Simulation summary

1. Sn₃S₄Se₂ (P3m1, no. 156), +3.6% equibiaxial strain in (0001), other strain components zero: PBE+D3(BJ) theoretical smallest direct gap 0.713 eV
2. Ti₃MoSi₈ (C222, no. 21): SevenNet-l3i5 (machine-learned potential) formation energy -0.57 eV/atom
3. ordered ScIn₀.₅Ga₀.₅O₃ (P3̄m1, no. 164): DFT-PBE volume 12.6 Å³/atom
4. ordered Hg₀.₈Zn₀.₂S (R3m, no. 160): DFT-PBEsol volume 24.2 Å³/atom